[PET-OMat-S (machine-learned potential)] tetragonal Mo2W5Nb (No. 131): isotropic aggregate VS = 2.784 km s⁻¹, elastic Debye temperature θD = 365.5 K
[PET-OMAD-S (machine-learned potential)] monoclinic Ga6ZrMg (No. 12), C2/m order: isotropic aggregate VS = 2.064 km s⁻¹, elastic Debye temperature θD = 269.0 K
[DFT (r2SCAN)] monoclinic Cu2MgSiS2Se2 (No. 5): isotropic aggregate VS = 2.660 km s⁻¹, elastic Debye temperature θD = 326.1 K
[DFT-LDA] MnSiAl2 (I4/mmm) (remark: doubtful): isotropic aggregate VS = 3.620 km s⁻¹, elastic Debye temperature θD = 515.4 K
[DFT (r2SCAN)] tetragonal Co6TiTaSc4 (No. 139) (remark: doubtful): isotropic aggregate VS = 3.298 km s⁻¹, elastic Debye temperature θD = 442.1 K
[DFT (r2SCAN)] NaEuAg2Cu2Ge4 (C222): isotropic aggregate VS = 2.087 km s⁻¹, elastic Debye temperature θD = 260.5 K
[GFN1-xTB (tight binding)] orthorhombic Pb4SSe2Te (No. 74), Imma order with 62% unlike pairs: isotropic aggregate VS = 2.326 km s⁻¹, elastic Debye temperature θD = 259.1 K
[DFT (r2SCAN)] MnRhPd6 (P4/mmm) (remark: doubtful): isotropic aggregate VS = 2.315 km s⁻¹, elastic Debye temperature θD = 315.6 K
[DFT (r2SCAN)] trigonal Al3B3P4As2 (No. 156): isotropic aggregate VS = 4.705 km s⁻¹, elastic Debye temperature θD = 606.1 K
[DFT (r2SCAN)] Pd3Au (Cmmm): isotropic aggregate VS = 1.657 km s⁻¹, elastic Debye temperature θD = 223.4 K
[SevenNet-l3i5 (machine-learned potential)] monoclinic CdCa2O3 (No. 12): isotropic aggregate VS = 3.344 km s⁻¹, elastic Debye temperature θD = 460.9 K
[PET-OMat-S (machine-learned potential)] VPdPt (Fmm2): isotropic aggregate VS = 2.584 km s⁻¹, elastic Debye temperature θD = 352.3 K
[DFT (PBEsol)] rhombohedral CoCrF6 (No. 148): isotropic aggregate VS = 3.139 km s⁻¹, elastic Debye temperature θD = 451.2 K
[DFT (r2SCAN)] orthorhombic CuPdRhZr (No. 47): isotropic aggregate VS = 2.892 km s⁻¹, elastic Debye temperature θD = 389.3 K
[DFT (PBEsol)] orthorhombic ordered Rb0.25K0.75I (No. 65): isotropic aggregate VS = 1.329 km s⁻¹, elastic Debye temperature θD = 124.5 K
[DFT (PBEsol)] monoclinic Au2MgSiS2Se2 (No. 5): isotropic aggregate VS = 1.489 km s⁻¹, elastic Debye temperature θD = 175.9 K